DFT (r2SCAN) gives a (001) slab of Cu1 O1 Sb1 Se2 Sr1 (P2$_1$/m) (top layer Cu, then Se) an outward shift δz of outer Cu atoms with respect to mid-slab of -0.89 Å.
DFT (r2SCAN) predicts that a (010) slab of cesium sodium hexacyanocobaltate(III) (P2$_1$/c) (top layer N, then N, C and C) has an outward shift δz of outer N atoms with respect to mid-slab of -0.05 Å.
DFT (r2SCAN) gives the (100) surface of Ca3Au (Pnma) (ending in Ca over Au) an outward shift δz of outer Ca atoms with respect to mid-slab of -0.08 Å.
DFT (r2SCAN) predicts that a (001) slab of Co2 La3 Zn2 (C2/m) (top layer La, then Zn) has an outward shift δz of outer La atoms with respect to mid-slab of -0.05 Å.
DFT (r2SCAN) gives the (001) surface of Mn4Co5Ga (P4/mmm) (ending in half a plane of Ga over Co) an outward shift δz of outer Ga atoms with respect to mid-slab of -0.17 Å.
DFT (r2SCAN) gives the (101) surface of Ru2Al3 (I4/mmm) (ending in Ru over Al) an outward shift δz of outer Ru atoms with respect to mid-slab of -0.14 Å.
r2SCAN+rVV10 predicts that the (100) surface of Tl2Sn2S3 (C2/c) (ending in half a plane of S over TlSn) has an outward shift δz of outer S atoms with respect to mid-slab of -0.24 Å.
DFT (r2SCAN) predicts that a (11$\bar{1}$) slab of Mn1 Nb3 O6 (C2/m) (top layer 2 O, then O) has an outward shift δz of outer O atoms with respect to mid-slab of -0.11 Å.
DFT (r2SCAN) predicts that a (01$\bar{1}$5) slab of Fe2 O4 Y1 (R$\bar{3}$m) (top layer Fe, then O, O and Y) has an outward shift δz of outer Fe atoms with respect to mid-slab of -0.74 Å.
r2SCAN+rVV10 gives the (001) surface of monoclinic InSe (C2/m) (ending in Se over In) an outward shift δz of outer Se atoms with respect to mid-slab of 0.04 Å.
DFT (r2SCAN) gives the (102) surface of BiCu3S4 (I-42m) (ending in S over BiCu3S2) an outward shift δz of outer S atoms with respect to mid-slab of -0.21 Å.
r2SCAN+rVV10 predicts that the (100) surface of Sc5Sb4Te (I4/m) (ending in ScSb over ScSb and ScTe) has an outward shift δz of outer Sc atoms with respect to mid-slab of -0.14 Å and an outward shift δz of outer Sb atoms with respect to mid-slab of 0.16 Å.
DFT (r2SCAN) predicts that a (100) slab of Co3 Sn2 (Pnma) (top layer Sn, then Co) has an outward shift δz of outer Sn atoms with respect to mid-slab of 0.06 Å.
DFT (r2SCAN) gives a (010) slab of Al3 Cu2 Fe1 Hf1 Zr2 (Amm2) (top layer Zr, then Cu) an outward shift δz of outer Zr atoms with respect to mid-slab of -0.20 Å.
DFT (r2SCAN) gives a (010) slab of Ba1 O3 (Aea2) (top layer O, then BaO) an outward shift δz of outer O atoms with respect to mid-slab of -0.11 Å.
DFT (r2SCAN) predicts that a (10$\bar{1}$2) slab of Ti$_3$GaC$_2$ MAX phase (top layer half a plane of Ga$_2$C$_2$, then Ti) has an outward shift δz of outer Ga atoms with respect to mid-slab of -0.28 Å and an outward shift δz of outer C atoms with respect to mid-slab of -0.25 Å.